First-principles data

Within DFT-PBEsol, O-site C (C$_{O}$) in ZrSiO$_{4}$ (I4$_{1}$/amd, no. 141) (1 out of 24) is found to have a ΔE$_{sub}$ of 8.93 eV.
A (110) slab of PdNi$_{4}$ (parent-cubic {210} orientation, thickness of about 8 Å, with replacement of the outermost nickel by iron) was studied in DFT (LDA), where its net magnetization equals 1.08 Bohr magnetons per atom.